Computed values

cubic AgK2S3Sb in P213; the study of doping limits (r²SCAN+rVV10, against HSE06's band edges); p-type pinning energy relative to the VBM: 0.64 eV; CBM energy minus n-type Fermi-level pinning energy: 1.20 eV
orthorhombic N2TeZr2 in Immm; r2SCAN meta-GGA; mass density: 5.71 g/cm3; energy above the convex hull of competing phases: 18 meV atom⁻¹; E_coh per atom: 6.28 eV per atom
perovskite CaHfS3; HSE06 hybrid DFT; computed band gap: 2.33 eV
Cs2SiSb2 in Pccn; r²SCAN+rVV10; mass density: 4.33 g/cm3; E_coh per atom: 2.84 eV per atom